Calculated properties

bilayer of α-In2Se3-type In2Te3 (fourfold side down) in AbBcA BaAcB stacking, stacking listed bottom to top, anions in uppercase by r²SCAN+rVV10 (remark: not checked against measurements; rough, as the gap is nearly or fully closed; a layer's own planes slip at some shifts, so it may keep its form only by symmetry) => electrostatic potential difference (vacuum above minus vacuum below) -1851.5 mV, net electron gain of the top layer from the bottom layer -3.90 ×10¹² cm⁻²
parallel CdI$_2$-type ZnBr$_2$-on-ZrS$_2$ bilayer, AbC AbC stacked, stacking written from the bottom layer up, anion sites capitalized, lattice mismatch fully accommodated by strain by HSE06-D3(BJ) on r²SCAN+rVV10 geometries (remark: not checked against measurements) => electrostatic potential difference (vacuum above minus vacuum below) 58.3 mV
two-layer stack of CdI$_2$-type ZnBr$_2$ atop SnS$_2$ in antiparallel AbC BaC order, stacking written from the bottom layer up, anion sites capitalized, lattice mismatch fully accommodated by strain by optB86b-vdW (remark: not checked against measurements) => electrostatic potential difference (vacuum above minus vacuum below) 113.4 mV, interlayer shear mode frequency in the rigid-layer approximation 15.7 cm-1, rigid-layer LBM frequency 30.6 cm-1
parallel bilayer of H-WTe2 on HfS2 in AbC BcB stacking, stacking written from the bottom layer up, anion sites capitalized, lattice mismatch fully accommodated by strain by optB86b-vdW (remark: not checked against measurements; rough, as the gap is nearly or fully closed) => electrostatic potential difference (vacuum above minus vacuum below) 454.5 mV, interlayer shear mode frequency in the rigid-layer approximation 12.5 cm-1, rigid-layer LBM frequency 27.5 cm-1
bilayer of GaSe-type GaInS2 (S-In-Ga-S from the bottom) on HfSe2 midway between AbC AbbA and AbC BccB stacking, stacking written from the bottom layer up, anion sites capitalized, lattice mismatch fully accommodated by strain by optB86b-vdW (remark: not checked against measurements) => electrostatic potential difference (vacuum above minus vacuum below) 327.2 mV
a bilayer of GaSe-type GaInS2 (S-In-Ga-S from the bottom) on GaSe in AbbA AbbA stacking, sites lettered from the bottom, anions in capitals, strained to a common lattice by HSE06-D3(BJ) on r²SCAN+rVV10 geometries (remark: not checked against measurements) => electrostatic potential difference (vacuum above minus vacuum below) 378.3 mV
ZrSSe/SnS$_2$ heterobilayer (ZrSSe on top, ordered S-Zr-Se from the bottom) at the midpoint between the AbC AbC and AbC BcA stackings, stacking written from the bottom layer up, anion sites capitalized, lattice mismatch fully accommodated by strain by optB86b-vdW (remark: not checked against measurements) => electrostatic potential difference (vacuum above minus vacuum below) 10.7 mV
a bilayer of HfSSe (Se-Hf-S from the bottom) on HfSe2 in AbC AbC stacking, sites lettered from the bottom, anions in capitals, strained to a common lattice by HSE06-D3(BJ) on r²SCAN+rVV10 geometries (remark: not checked against measurements) => electrostatic potential difference (vacuum above minus vacuum below) 62.5 mV
PtSSe (S-Pt-Se from the top) on SnS$_2$ in the AbC BcA stacking, stacking written from the bottom layer up, anion sites capitalized, lattice mismatch fully accommodated by strain by rev-vdW-DF2 (remark: not checked against measurements) => electrostatic potential difference (vacuum above minus vacuum below) -650.3 mV, interlayer shear mode frequency in the rigid-layer approximation 18.8 cm-1, rigid-layer LBM frequency 31.3 cm-1
a bilayer of HfSSe (S-Hf-Se from the bottom) on SnS2 in AbC CaB stacking, sites lettered from the bottom, anions in capitals, strained to a common lattice by HSE06-D3(BJ) on r²SCAN+rVV10 geometries (remark: not checked against measurements) => electrostatic potential difference (vacuum above minus vacuum below) -87.9 mV
bilayer of SnSSe (S-Sn-Se from the bottom) on GaSe midway between AbbA BaC and AbbA CbA stacking, stacking written from the bottom layer up, anion sites capitalized, lattice mismatch fully accommodated by strain by rev-vdW-DF2 (remark: not checked against measurements) => electrostatic potential difference (vacuum above minus vacuum below) 180.5 mV
PtSSe/GaS van der Waals bilayer in AbbA BaC stacking, upper PtSSe layer with S facing GaS, Se facing vacuum and Pt in between, stacking written from the bottom layer up, anion sites capitalized, lattice mismatch fully accommodated by strain by optB86b-vdW (remark: not checked against measurements) => electrostatic potential difference (vacuum above minus vacuum below) 598.1 mV, interlayer shear mode frequency in the rigid-layer approximation 14.8 cm-1, rigid-layer LBM frequency 30.0 cm-1
ZrSSe on ZrSe$_2$ with the S plane at the interface (S-Zr-Se upward), midway between AbC AcB and AbC BaC stacking, stacking written from the bottom layer up, anion sites capitalized, lattice mismatch fully accommodated by strain by HSE06-D3(BJ) on r²SCAN+rVV10 geometries (remark: not checked against measurements) => electrostatic potential difference (vacuum above minus vacuum below) -66.8 mV
bilayer of GaSe-type Ga2SeTe (Te-Ga-Ga-Se from the bottom) on ZrSe2 in AbC BccB stacking, stacking written from the bottom layer up, anion sites capitalized, lattice mismatch fully accommodated by strain by HSE06-D3(BJ) on r²SCAN+rVV10 geometries (remark: not checked against measurements) => electrostatic potential difference (vacuum above minus vacuum below) -295.7 mV
bilayer of GaSe-type Ga2SSe (S-Ga-Ga-Se from the bottom) on GaSe in AbbA AbbA stacking, stacking written from the bottom layer up, anion sites capitalized, lattice mismatch fully accommodated by strain by HSE06-D3(BJ) on r²SCAN+rVV10 geometries (remark: not checked against measurements) => electrostatic potential difference (vacuum above minus vacuum below) 236.0 mV
stack of two MoSSe monolayers with opposing dipoles (S-Mo-Se/Se-Mo-S) in the AbA BcB arrangement, 1 GPa pressure applied perpendicular to the layers, first letter is the lowest site, anion sites in capitals by rev-vdW-DF2 (remark: not checked against measurements) => electrostatic potential difference (vacuum above minus vacuum below) -51.6 mV, interlayer shear mode frequency in the rigid-layer approximation 22.1 cm-1, rigid-layer LBM frequency 38.0 cm-1, ΔE$_{VB}$ at K (two highest valence bands) 62 meV, average electrostatic potential at the top-layer atoms relative to the bottom-layer atoms -47.7 mV
bilayer of GaSe-type Ga2SSe (S-Ga-Ga-Se from the bottom) on ZrS2 midway between AbC AbbA and AbC BccB stacking, stacking written from the bottom layer up, anion sites capitalized, lattice mismatch fully accommodated by strain by optB86b-vdW (remark: not checked against measurements) => electrostatic potential difference (vacuum above minus vacuum below) 310.4 mV
bilayer of SnSSe (Se-Sn-S from the bottom) on SnSe$_2$ in AbC CaB stacking, stacking written from the bottom layer up, anion sites capitalized, lattice mismatch fully accommodated by strain by optB86b-vdW (remark: not checked against measurements) => electrostatic potential difference (vacuum above minus vacuum below) -319.6 mV
antiparallel bilayer of GaSe-type AlSe on ZrS2 in AbC CbbC stacking, stacking written from the bottom layer up, anion sites capitalized, lattice mismatch fully accommodated by strain by HSE06-D3(BJ) on r²SCAN+rVV10 geometries (remark: not checked against measurements) => electrostatic potential difference (vacuum above minus vacuum below) 98.7 mV
bilayer of WSiGeN4 (N-Si-N-W-N-Ge-N from the bottom) in AbBcBbA BaAcAaB stacking, stacking listed bottom to top, anions in uppercase by r²SCAN+rVV10 (remark: not checked against measurements) => electrostatic potential difference (vacuum above minus vacuum below) -1073.6 mV, net electron gain of the top layer from the bottom layer 1.76 ×10¹² cm⁻²
bilayer of GaSe-type Ga2SSe (S-Ga-Ga-Se from the bottom) midway between AbbA BccB and AbbA CaaC stacking, stacking listed bottom to top, anions in uppercase by optB86b-vdW (remark: not checked against measurements) => electrostatic potential difference (vacuum above minus vacuum below) 503.5 mV
stack of two WSSe monolayers with opposing dipoles (S-W-Se/Se-W-S) in the AbA BcB arrangement, anion sites in capitals, lowest plane first, at a biaxial strain of +4% by HSE06-D3(BJ) on r²SCAN+rVV10 geometries (remark: not checked against measurements) => electrostatic potential difference (vacuum above minus vacuum below) -46.0 mV
bilayer of H-WSTe (S-W-Te from the bottom) in AbA BaB stacking, stacking listed bottom to top, anions in uppercase by HSE06-D3(BJ) on r²SCAN+rVV10 geometries (remark: not checked against measurements) => electrostatic potential difference (vacuum above minus vacuum below) 2890.6 mV
an antiparallel bilayer of CdCl2 on GaSe in AbbA CbA stacking, sites lettered from the bottom, anions in capitals, strained to a common lattice by rev-vdW-DF2 (remark: not checked against measurements) => electrostatic potential difference (vacuum above minus vacuum below) 48.5 mV, interlayer shear mode frequency in the rigid-layer approximation 14.9 cm-1, rigid-layer LBM frequency 27.7 cm-1